{"compound": "amorphous InGaZnO₄ generated with a cooling rate of 270 K/ps", "system": "O atom (bonded to 1 In, 2 Ga and 1 Zn; 3.94 Å from the defect) at interstitial H (charge -1; as a hydroxyl; nearest metals Zn at 2.6 Å, In at 2.6 Å, In at 2.7 Å, Ga at 3.0 Å and In at 3.4 Å)", "method": "r2SCAN", "remark": "not checked against measurements; a learned potential made the glass; metals trap two of the electrons, and in HSE06 such forms are almost never as stable as charge +1; without the cell's charged background, about 0.2 eV higher per unit of positive charge; with the core hole its sign may differ", "initial-state O 1s binding-energy shift (relative to its element's mean in the defect-free film) [eV]": 0.03, "initial-state O 1s binding-energy shift (relative to the same atom without the defect) [eV]": 0.11}